Within DFT (PBEsol), fcc Cu with interstitial H at its Σ5 (310)[001] symmetric tilt grain boundary (one H atom per 0.20 nm² of boundary, pulled along its normal at 0 K with the lateral lattice held, 40-site bicrystal 3.6 Å across at its narrowest with boundaries 12 Å apart, strain counted from the clean bicrystal's length, tension positive) is found to have a tensile stress at 15.75% strain of 13.4 GPa and a tensile stress at 16.5% strain of 12.6 GPa.
The recoil ejection of F from the surface of initially bare TiN(100) surface with N replaced by 3 F (1.4 per nm²) (kick along the outward normal to the F atom, which has 5 F-Ti bonds to the surface and lies 2.01 Å below the highest atom, 0.71 nm² cell at 0 K, one trajectory after a recoil of 9.946 eV) was studied in r2SCAN molecular dynamics, where its outward z-displacement of F at time 50.36 fs equals 3.57 Å, its outward z-displacement of F at time 60.09 fs equals 4.01 Å and its outward z-displacement of F at time 72.62 fs equals 4.55 Å.
Within r2SCAN-D4//ωB97X-D3(BJ), the gas-phase dissociation P(NH2)(NHtBu)2 → P(NH2)(NHtBu) + NHtBu (remark: not checked against measurements) is found to have a dissociation energy at 0 K of 2.94 eV.
the reaction Mo((CH3)3CN)2(N(CH3)2)2* → Mo((CH3)3CN)(N(CH3)2)2* + (CH3)3CN* on Si-terminated tetragonal MoSi2(112) precovered with 4.8 H per nm² (1.65 nm² cell) was studied in rev-vdW-DF2, where its breaking Mo-N bond distance at the TS equals 2.88 Å, its abs(ν_imag) at the TS, rigid slab equals 147 cm-1, its total net Bader charge of the adsorbed species in the TS geometry equals -1.15 e and its ZPE correction to the forward barrier equals -0.02 eV.
Randomly placed Cu atoms on Hf sites in HfN [Fm-3m] (12.0 per 100 lattice sites, or 24% of the Hf sites) was studied in LDA on PBEsol geometries (remark: the lattice partly rebuilt itself on relaxing; not fully relaxed), where its N(E_F) equals 0.15 states/(eV atom).
Within r2SCAN on r2SCAN+rVV10 geometries, a surface O atom (bonded to 2 Zr, and to C of the adsorbate; 0.1 Å above the adsorbate-free surface's top heavy atom) beside intact adsorbed CO2 on bare monoclinic ZrO2(-111) (coverage 0.75 per nm²) is found to have an atoms-in-molecules (AIM) charge on O in the ground state of -1.27 e and an O Bader charge (core-hole state, incl. hole charge) of -0.75 e.
Within PBEsol on HSE06 geometries, a Ti-on-Al substitution adjacent to a Zn-on-Al substitution in wurtzite AlN (charge -1, spin 1/2, about Cs symmetry, nucleus: Al with 4 N at 1.86 to 1.89 Å, 3.01 Å from the atom with the most spin, mean of 2 alike) is found to have an aluminum-27 nuclear quadrupole coupling eQV_zz/h of -3.33 MHz and a N↑ − N↓ in the atom's Voronoi cell of 0.007 electrons.
Within r2SCAN on r2SCAN+rVV10 geometries, a surface Zn atom (bonded to 4 O; 2.6 Å below the adsorbate-free surface's top heavy atom) beside reacted Zr(NEtMe)4 (turned into C12H33N4Zr (with H from the slab, on Ga and O)) on OH-terminated amorphous InGaZnO4 (6.9 OH nm⁻²) (coverage 0.43 per nm²) (remark: one small patch, and a learned potential made the glass; the surface is metastable, as it has a lower form; other products may be lower) is found to have an atoms-in-molecules (AIM) charge on Zn in the ground state of 1.31 e and a Zn Bader charge (core-hole state, incl. hole charge) of 1.90 e.